Computed values

Ti₂Pd₂AlSb (space group I4̄2d, No. 122), V_Sb defect
functional: hybrid DFT (HSE06)
(+1/0) charge transition level above the VBM: 0.52 eV
(+1/0) charge transition level below the CBM: 0.34 eV
(0/-1) charge transition level above the VBM: 0.56 eV
(0/-1) charge transition level below the CBM: 0.31 eV
(-1/-2) charge transition level above the VBM: 0.69 eV
(-1/-2) charge transition level below the CBM: 0.17 eV

Lu₂WO₆ (space group P2/c, No. 13), Hᵢ defect, in the growth limit that most favours this defect
functional: r2SCAN with HSE06 band edges
energy of formation for net charge +1 with the electron chemical potential at the VBM: -2.20 eV
energy of formation for net charge 0 with the electron chemical potential at the VBM: 1.44 eV
energy of formation for net charge -1 with the electron chemical potential at the VBM: 5.77 eV

InGa₇N₈ (space group Cm, No. 8), N_In defect
functional: DD-RSH-CAM
(+2/+1) charge transition level above the VBM: 1.06 eV
(+2/+1) charge transition level below the CBM: 2.01 eV
(+1/0) charge transition level above the VBM: 2.21 eV
(+1/0) charge transition level below the CBM: 0.86 eV

SnP₂S₆ (space group R3, No. 146), (0001) facet, top layer 3 S, then P, from the bulk band edges
functional: hybrid DFT (HSE06)
E_vac − E_VBM: 6.90 eV

Mg6Bi2PN (space group Fm-3m), (111) surface, ending in half a plane of P over Bi
functional: DFT (r2SCAN)
Δz of surface P (positive away from the slab center): 0.22 Å

Sc5NiZn4 (space group P4/mmm), (001) surface, ending in Sc over Ni and, on the other side, ending in Zn over Sc, Zn, Sc, Zn, Sc and Zn
functional: DFT (r2SCAN)
surface energy γ̄ (mean of top and bottom surfaces): 1.52 J m⁻²
directionally averaged mean tensile surface stress f: 1.6 N/m

Cd3ZnTe4 (space group I-42m), N on Te's site, in the growth that favours it most
functional: r2SCAN+rVV10 with HSE06 band edges
formation energy for EF in the middle of the band gap: 2.52 eV

Pd2Te3 (space group P-3m1), (10-11) surface, ending in half a plane of Pd over Te, Te, Pd and Te
functional: r2SCAN+rVV10
Δz of surface Pd (positive away from the slab center): -0.39 Å